Calculated properties

Crystal & Symmetry & System & Functional & Remark & Result \\
\hline
Pd$_{5}$Sn intermetallic & Cmmm & - & r²SCAN & - & cell volume per atom 16 Å³/atom \\
Rh$_{5}$PtAl$_{6}$ intermetallic & C2/m & Ge incorporated on the Al sublattice (next to 6 Al, 2 Pt and 6 Rh), 1 out of 18 & PET-OMAD-S (machine-learned potential) & - & ΔE$_{sub}$ 1.6 eV \\
Cd2ZnSeTe2 & Cmc21 & - & Stillinger-Weber (force field) & - & modulus of rigidity (Hill average) 25.00 GPa; Hill Young's modulus E$_{H}$ 64.85 GPa; Poisson's ratio from the Hill-averaged bulk and shear moduli 0.297; isotropic aggregate V$_{P}$ 3.866 km/s; transverse sound velocity v$_{t}$ of the polycrystalline aggregate 2.078 km/s; elastic Debye temperature θ$_{D}$ 222.7 K \\
MnTeMoO$_{6}$ & - & S incorporated on the O sublattice (3-fold site) in a sheet, 1 out of 24 & GGA-PBEsol & not the ground state & a-axis length 5.079 Å; lattice constant b 5.364 Å; geometric thickness (center to center of the outermost atoms) 7.795 Å; average bond length at the dopant site (3 nearest neighbors) 2.370 Å; relative change in area per atom 1.988 % \\
La2PbI2 & R-3m & neutral I-on-Pb antisite, 35-atom cell, from the pure elements & r2SCAN+D3(BJ) & - & formation enthalpy -1.0 eV \\
cesium actinium sulfide CsAcS$_{2}$ & R3m & - & PET-MAD-S 1.6 (machine-learned potential) & - & lowest optical-branch frequency at the BZ center (negative for an imaginary mode) 52.09 cm-1 \\
barium palladium silver antimonide Ba$_{2}$PdAg$_{3}$Sb$_{4}$ & P-4m2 & Cu incorporated on the Ag sublattice (4-fold site), 1 out of 12 & GGA-PBEsol & - & electronic density of states near the Fermi level (within about 0.4 eV) 0.403 states/eV per atom \\
Ag$_{2}$SrGeS$_{4}$ & I222 & (001)-oriented surface, 3.8 Å thick film & mBEEF & doubtful: it includes the strain energy of another functional's geometry & surface energy per unit area 0.3 J/m2 \\
Ta$_{3}$Nb$_{4}$Mn intermetallic & P4/mmm & - & GGA-PBEsol & - & formation energy per atom 0.0 eV atom⁻¹ \\
kyanite (Al2SiO5) & P-1 & Mo substituting for Si (site 2 of 2), 1 in 4 & MS-B86bl & - & net spin magnetic moment per cell 2.001 μ_B; max. atomic spin moment m$_{s}$ 1.588 μ_B \\
brownmillerite Al$_{2}$Ca$_{2}$O$_{5}$ & - & Be incorporated on the Al sublattice (4-fold site), 1 out of 8 & HSE & doubtful & net spin magnetic moment per cell 0.500 μ_B; max. atomic spin moment m$_{s}$ 0.115 μ_B \\
Cu2NiAu3Ag3In6 & R3 & - & GGA-PBEsol & - & alloy formation enthalpy from the P3m1 parent compounds NiAuAgIn$_{2}$ and CuAuAgIn$_{2}$ -2.081 meV per atom \\
V$_{4}$O$_{3}$F$_{5}$ & Imm2 & Ti incorporated on the vanadium sublattice (next to 3 F and 3 O), 1 out of 12 & HISS & - & net spin magnetic moment per cell 26 μ_B \\
Mg$_{2}$Ga$_{5}$ intermetallic & I4/mmm & In incorporated on the Mg sublattice, 1 out of 12 & r²SCAN & - & ΔE$_{sub}$ 1.0 eV \\
Pt$_{2}$CuAl$_{3}$ intermetallic & P-4m2 & neutral missing Al atom (next to 4 Pt), supercell size: 24 atoms & r²SCAN & - & average outward displacement of the defect's nearest neighbors 0.018 Å; max. displacement of host atoms 0.045 Å \\
HfPtAl & P-62m & - & r²SCAN & - & cell volume per atom 17 Å³/atom \\
Ga$_{3}$In$_{3}$SSe$_{5}$ & Cm & 2D form, layer number N = 1 & HISS & doubtful & E$_{vac}$ − E$_{CBM}$ 3.9 eV \\
MoLi$_{3}$O$_{3}$F$_{3}$ & R3 & - & HSE & - & calculated widest DOS gap near the Fermi level E$_{F}$ 5.612 eV; calculated ε(lowest unoccupied) − ε(highest occupied) 5.612 eV \\
Zr$_{3}$Au$_{2}$Al intermetallic & Fd-3m & Cu incorporated on the Au sublattice, 1 out of 8 & HSE & - & calculated ε(lowest unoccupied) − ε(highest occupied) 0.000 eV \\
Ca$_{4}$PdIn intermetallic & C2/c & (110)-oriented surface, 14.5 Å thick film & GGA-PBEsol & - & electronic density of states near the Fermi level (within about 0.2 eV) 0.686 states/eV per atom \\
BaIrZnIn & R3m & neutral Ba vacancy, 32-atom cell & r²SCAN & - & electronic density of states near the Fermi level (within about 0.4 eV) 0.551 states/eV per atom \\
zinc-blende InN & - & P incorporated on the In sublattice, 1 out of 16 & MACE-MPA-0 (machine-learned potential) & - & ΔE$_{sub}$ -0.2 eV \\
MoWSTe$_{3}$ & P2$_{1}$/m & 2D form, layer number N = 1 & r2SCAN+rVV10 & doubtful & E$_{vac}$ − E$_{CBM}$ 4.1 eV \\
sodium palladium selenide Na$_{2}$PdSe$_{2}$ & Cmc2$_{1}$ & Cl incorporated on the Se sublattice (site 2 of 2), 12.5% Cl doping & r2SCAN+D3(BJ) & - & calculated ε(lowest unoccupied) − ε(highest occupied) 0.000 eV \\
PtPd$_{4}$ intermetallic & I4/m & (110)-oriented surface, 4.3 Å thick film & HSE12s & - & electronic density of states near the Fermi level (within about 0.2 eV) 0.901 states/eV per atom \\
Si2C & I41/amd & (110) surface, 8.0 Å film & HSE03 & - & calculated energy gap 0.0 eV \\
PtAu$_{3}$ intermetallic & I4/mmm & (100)-oriented surface, 10.3 Å thick film & BEEF-vdW & doubtful & electronic density of states near the Fermi level (within about 0.2 eV) 0.322 states/eV per atom \\
gold copper gallium sulfide AuCu$_{2}$GaS$_{4}$ & I-42m & neutral S-on-Au antisite, supercell size: 32 atoms & GGA-PBEsol & - & electronic density of states near the Fermi level (within about 0.4 eV) 0.550 states/eV per atom \\
Ti$_{4}$HfC$_{2}$N$_{3}$ & I4mm & Nb incorporated on the Hf sublattice, 1 out of 5 & r2SCAN+SOC & - & ΔE$_{sub}$ 1.3 eV \\
orthorhombic LaScO3 & Pnma & Cd substituting for Sc, 1 in 8 & r²SCAN & - & net spin magnetic moment per cell 1 μ_B; max. atomic spin moment m$_{s}$ 0.167 μ_B \\
ordered In$_{0.25}$Ga$_{0.75}$Se & Pm-3m & - & r²SCAN & - & electronic density of states near the Fermi level (within about 0.4 eV) 0.354 states/eV per atom \\
Sn$_{3}$GeS$_{4}$Se$_{4}$ & - & As incorporated on the S sublattice (site 3 of 4) in a sheet, 1 out of 12 & HSE & - & work function Φ 6.5 eV \\